DFT results

PET-MAD-S 1.6 (machine-learned potential) gives a neutral N vacancy (site 4 of 5) in Ta3W5C3N5 in Pm (32-atom cell, from the pure elements) (remark: doubtful: it relaxed to a cell whose proportions differ from the given one's by over 8%) a defect formation energy of 0.9 eV. DFT (PBEsol) predicts that a v_Mg^{0} center (site 1 of 3) in NiMg5O6 in C2/m, #12 (supercell size: 36 atoms, reference: pure elements) (remark: doubtful: the cell isn't fully relaxed) has a defect formation energy of 5.4 eV. mBEEF gives an As_i^{0} center in Ga3BN2As2 in Cm, #8 (supercell size: 32 atoms, reference: pure elements) (remark: doubtful: it includes the strain energy of another functional's geometry) a defect formation energy of 3.2 eV. hybrid DFT (HSE06) gives a v_Au^{0} center (site 2 of 2) in ZnAgAu2Sc2Mg2 in P-4m2, #115 (supercell size: 32 atoms, reference: pure elements) (remark: doubtful: it includes the strain energy of another functional's geometry) a defect formation energy of 2.3 eV. PET-OMAD-S+D3(BJ) (machine-learned potential) predicts that a v_P^{0} center in In4N2PAs in P-42m, #111 (supercell size: 32 atoms, reference: pure elements) has a defect formation energy of 0.2 eV. DFT (PBEsol) gives a Ge_i^{0} center in Ba3Ge4 in Cmmm, #65 (28-atom supercell, Ba-rich conditions) a defect formation energy of 1.7 eV. OFR2 predicts that a v_Ir^{0} center in Al3IrHf2 in R-3m, #166 (supercell size: 24 atoms, reference: pure elements) has a defect formation energy of 3.6 eV. r2SCAN+D3(BJ) predicts that a v_In^{0} center (next to 1 Ga and 3 Te) in GaInSeTe in R3m, #160 (supercell size: 32 atoms, reference: pure elements) has a defect formation energy of 2.7 eV. DFT (PBEsol) predicts that a neutral Au vacancy in AuInSb in P3m1 (27-atom cell, from the pure elements) has a defect formation energy of 0.5 eV. PET-OMat-S (machine-learned potential) predicts that a Si_Cr^{0} center in CrSi2 in Fddd, #70 (36-atom supercell, Si-rich conditions) has a defect formation energy of 3.6 eV. DFT (PBEsol) gives a v_Ba^{0} center in Au5Ba2Ge3 in P-4m2, #115 (supercell size: 30 atoms, reference: pure elements) a defect formation energy of 3.8 eV. DFT (r2SCAN) predicts that a v_Pd^{0} center (next to 4 Cu, 4 Pd and 4 Sn) in SnCuPd2 in P4/mmm, #123 (supercell size: 32 atoms, reference: pure elements) has a defect formation energy of 1.3 eV.